Computed values

crystal; case; method; remark; result
α-MoO3 (010), clean surface; ligand transfer O* + SO2Cl2 → O-SO2Cl* + Cl*, which hands Cl to a top Mo atom (originally bonded to 6 O), 1.29 nm² surface cell; r2SCAN+rVV10; the slab may be too thin; "Bader charge of the reacting Mo atom at the transition state 2.77 e; Bader charge of the reacting O atom at the transition state -0.83 e; Bader charge of the reacting S atom at the transition state 2.98 e; Bader charge of the reacting Cl atom at the transition state -0.39 e"
Mo (110), bare; "reaction ZnEt2 → C4H9Zn* + H* (by C-H scission; ZnEt2 = diethylzinc) at a full inhibitor layer of (dimethylamino)trimethylsilane (bound by SiMe3(NMe2) → SiC5H14N* + ½ H2; 2.0 per nm²), 1.54 nm² supercell"; r2SCAN+rVV10; "an unconfirmed saddle; the inhibitors move aside, over an unknown barrier"; "Bader charge of the reacting Mo atom at the transition state 0.35 e; Bader charge of the reacting C atom at the transition state -0.49 e; Bader charge of the reacting H atom at the transition state -0.21 e"
β-Si3N4(0001) with 6.0 OH and 6.0 NH per nm², carrying the product of O-H* + MoO2Br2 → O-MoO2Br* + HBr; reaction MoO2Br* + H2 → MoHO2* + HBr, 1.50 nm² supercell; r2SCAN+rVV10; "the reference surface relaxed to a lower form; the slab has a lower form"; "Bader charge of the reacting Mo atom at the transition state 2.53 e; Bader charge of the reacting Br atom at the transition state -0.34 e"
bare Ir(111) facet; reaction MoF6 → MoF5* + F* (dissociative adsorption), 1.02 nm² surface cell; r2SCAN+rVV10; other bonds change too; "Bader charge of the reacting Mo atom at the transition state 2.59 e; Bader charge of the reacting F atom at the transition state -0.62 e"
W (110), bare; "reaction Mo(CO)6 → Mo(CO)5* + CO* at a full inhibitor layer of 1,3-dimethylimidazol-2-ylidene (bound by IMe → C5H7N2* + ½ H2; 3.4 per nm²), 1.48 nm² supercell"; r2SCAN+rVV10; other bonds change too; "Bader charge of the reacting Mo atom at the transition state 1.53 e; Bader charge of the reacting C atom at the transition state 0.80 e"
α-cristobalite SiO2(101) surface with a single-silanol density of 4.9 nm⁻²; "reaction O-MoCl4* + NH3 → O-MoCl3(NH2)* + HCl (co-reactant's ligand exchange; following O-H* + MoCl5 → O-MoCl4* + HCl; the grafted Mo is bonded to one O of the surface), 1.63 nm² surface cell"; r2SCAN+rVV10; -; "Bader charge of the reacting Mo atom at the transition state 2.27 e; Bader charge of the reacting Cl atom at the transition state -0.34 e; Bader charge of the reacting N atom at the transition state -1.16 e; Bader charge of the reacting H atom at the transition state 0.34 e"
Pt (111), bare; "reaction MoCl5 → MoCl4* + Cl* at a full inhibitor layer of acetylacetone (enol) (bound by Hacac → C5H7O2* + ½ H2; 2.4 per nm²), 1.67 nm² supercell"; r2SCAN+rVV10; "a surface atom is drawn up, over an unknown barrier; an unconfirmed saddle; the inhibitors move aside, over an unknown barrier"; "Bader charge of the reacting Mo atom at the transition state 1.81 e; Bader charge of the reacting Cl atom at the transition state -0.50 e"
hydroxylated monoclinic HfO2(-111) with 2.3 terminal and 2.3 bridging OH/nm²; "reaction O-MoO2Cl* + H2O → O-MoO2(OH)* + HCl (co-reactant's ligand exchange; following O-H* + MoO2Cl2 → O-MoO2Cl* + HCl; the grafted Mo is bonded to two O of the surface), 1.31 nm² surface cell"; r2SCAN+rVV10; -; "Bader charge of the reacting Mo atom at the transition state 2.75 e; Bader charge of the reacting Cl atom at the transition state -0.69 e; Bader charge of the reacting O atom at the transition state -1.20 e; Bader charge of the reacting H atom at the transition state 0.59 e"